DFT results

When V5MnFe4 (space group P4/mmm) is calculated with WC, the density of states within about 0.2 eV of the Fermi level is 1.195 states/eV per atom, the spin polarisation near the Fermi level is 57.04 % and the largest spin moment on one atom is 0.906 μB.

When Sc4SnC2Se (space group P-6m2) is calculated with mTASK, the density of states within about 0.2 eV of the Fermi level is 0.172 states/eV per atom.